DFT results

ScIn3S6 in R3 by HSE06 hybrid DFT -> calculated direct gap E_g^dir 2.43 eV